Calculated properties

According to r²SCAN with spin–orbit coupling, conduction-band electrons in pyrargyrite silver orthothioantimonite (R3c) (remark: The undoped crystal's own electrons and holes change the coefficient by 10 μV/K or more up to 10¹⁸ per cm³ at 900 K, and the second set's often at heavier doping and lower temperature too. Those values hang on the gap, and on giving electrons and holes the same relaxation time. r2SCAN usually makes a gap too narrow. HSE06 gives these bands a gap of 1.44 eV) has a peak τ-scaled power factor σS²/τ at 300 K under the constraint abs(S) ≥ 100 μV K⁻¹ of 13 ×10¹⁰ W/(m K² s).

According to r²SCAN+rVV10 and r²SCAN, As4IKO6 (P6/mmm) has a mean longitudinal optical phonon energy of 37 meV.

At the r²SCAN+U level, lutetium nickelate perovskite (P21/c) shows a F_vib(50 K) of 64 meV atom⁻¹, a F_vib(100 K) of 63 meV atom⁻¹, a F_vib(200 K) of 54 meV atom⁻¹, a F_vib(298 K) of 38 meV atom⁻¹, a F_vib(600 K) of -48 meV atom⁻¹ and a F_vib(1000 K) of -218 meV atom⁻¹.

According to r²SCAN and r²SCAN+rVV10, Cu3NbSe2Te2 (Cmm2) has a static dielectric constant κ of 8.6.